Calculated properties

β-WSi2; r2SCAN (remark: may be too low, without LO-TO splitting); highest phonon frequency: 460 cm-1
ZnTiN2 [I-42d]; r2SCAN; highest phonon frequency: 818 cm-1; highest longitudinal phonon frequency at gamma: 818 cm-1; mean phonon frequency: 391 cm-1; Debye temperature of the mean phonon frequency: 750 K; widest phonon gap: 69 cm-1; zero point energy: 72.7 meV/atom
Ag2CdP2S6 [C2/c]; r²SCAN+rVV10; highest phonon frequency: 580 cm-1; highest longitudinal phonon frequency at gamma: 580 cm-1; mean phonon frequency: 233 cm-1; Debye temperature of the mean phonon frequency: 447 K; widest phonon gap: 86 cm-1; zero point energy: 43.3 meV/atom
SrCuO2 [Cmcm]; r2SCAN; highest phonon frequency: 629 cm-1; highest longitudinal phonon frequency at gamma: 628 cm-1; mean phonon frequency: 279 cm-1; Debye temperature of the mean phonon frequency: 536 K; widest phonon gap: 0 cm-1; zero point energy: 52.0 meV/atom
ordered Hf0.5Zr0.5GeO4 [I-4m2]; r2SCAN; highest phonon frequency: 946 cm-1; mean phonon frequency: 402 cm-1; Debye temperature of the mean phonon frequency: 771 K; widest phonon gap: 153 cm-1; zero point energy: 74.8 meV/atom; isochoric specific heat at 298 K: 0.401 J/(g K)
Zn3ScAlO6 [R3m]; r2SCAN; highest phonon frequency: 736 cm-1; highest longitudinal phonon frequency at gamma: 736 cm-1; mean phonon frequency: 370 cm-1; Debye temperature of the mean phonon frequency: 710 K; widest phonon gap: 0 cm-1; zero point energy: 68.8 meV/atom
CaMg3(CO3)4 [R32]; r2SCAN; highest phonon frequency: 1622 cm-1; highest longitudinal phonon frequency at gamma: 1622 cm-1; mean phonon frequency: 584 cm-1; Debye temperature of the mean phonon frequency: 1120 K; widest phonon gap: 285 cm-1; zero point energy: 108.5 meV/atom
ordered Cd0.5Zn0.5Se [Cm]; r²SCAN+rVV10; highest phonon frequency: 239 cm-1; highest longitudinal phonon frequency at gamma: 239 cm-1; mean phonon frequency: 139 cm-1; Debye temperature of the mean phonon frequency: 267 K; widest phonon gap: 0 cm-1; zero point energy: 25.8 meV/atom
SmMoO4F [P2_1/c]; r2SCAN; highest phonon frequency: 990 cm-1; mean phonon frequency: 353 cm-1; Debye temperature of the mean phonon frequency: 677 K; widest phonon gap: 258 cm-1; zero point energy: 65.7 meV/atom; isochoric specific heat at 298 K: 0.408 J/(g K)
Cu2MnAlTe4 [I-42m]; r²SCAN+rVV10; highest phonon frequency: 311 cm-1; mean phonon frequency: 143 cm-1; Debye temperature of the mean phonon frequency: 274 K; widest phonon gap: 79 cm-1; zero point energy: 26.5 meV/atom; isochoric specific heat at 298 K: 0.264 J/(g K)
LaVGe3 [P6_3/mmc]; r2SCAN (remark: may be too low, without LO-TO splitting); highest phonon frequency: 295 cm-1
Sn2OF2 [C2/m]; r²SCAN+rVV10; highest phonon frequency: 675 cm-1; mean phonon frequency: 214 cm-1; Debye temperature of the mean phonon frequency: 411 K; widest phonon gap: 42 cm-1; zero point energy: 39.9 meV/atom; isochoric specific heat at 298 K: 0.380 J/(g K)
EuCrTeO6 [P-31c]; r2SCAN (remark: may be too low, without LO-TO splitting); highest phonon frequency: 692 cm-1
Fe5O8 [C2/m]; r²SCAN+U; highest phonon frequency: 758 cm-1; mean phonon frequency: 364 cm-1; Debye temperature of the mean phonon frequency: 699 K; widest phonon gap: 18 cm-1; zero point energy: 67.7 meV/atom; isochoric specific heat at 298 K: 0.607 J/(g K)
AgInZrS4 [Imma]; r2SCAN; highest phonon frequency: 356 cm-1; mean phonon frequency: 182 cm-1; Debye temperature of the mean phonon frequency: 349 K; widest phonon gap: 0 cm-1; zero point energy: 33.8 meV/atom; isochoric specific heat at 298 K: 0.365 J/(g K)
La2MgMnO6 [R-3]; r²SCAN+U; highest phonon frequency: 723 cm-1; mean phonon frequency: 343 cm-1; Debye temperature of the mean phonon frequency: 658 K; widest phonon gap: 35 cm-1; zero point energy: 63.8 meV/atom; isochoric specific heat at 298 K: 0.428 J/(g K)